- Sn7Ir3 [Im-3m, cubic]: TM (remark: doubtful: it includes the strain energy of another functional's geometry) formation energy per atom -0.4 eV/atom
- CoAg4Cu3 [P3m1]: r²SCAN mean atomic volume 15 Å³ per atom
- BiSe2 (bismuth diselenide) [C2/m, monoclinic], biaxially strained by +0.75% in the (001) plane: r2SCAN+D3(BJ) computed Eg^dir 0.986 eV
- Au5Ru [C2/m, monoclinic]: r²SCAN mean density of states in a window of roughly ±0.2 eV centred on EF 0.505 states/eV per atom
- ordered In0.5Ga0.5P0.5Sb0.5 [R3m, rhombohedral]: r²SCAN mean atomic volume 27 Å³ per atom
- Pb2GaNiO6 [R3, rhombohedral]: CHGNet 0.3.0 (machine-learned potential) (remark: without LO-TO splitting) highest Γ-point phonon frequency 486 cm⁻¹
- NiCo3Fe12 [Pm-3m, cubic]: r²SCAN mean atomic volume 11 Å³ per atom
- B6As [R-3m]: PBEsol cell parameter a 6.131 Å, cell length c 11.85 Å, crystal density 3.610 g cm⁻³, avg. NN distance rNN 1.782 Å [experimental value: a = 6.142, c = 11.892 Å (hexagonal), density 3.583 g/cm³ (boron carbide type, rhombohedral, 300 K, X-ray)]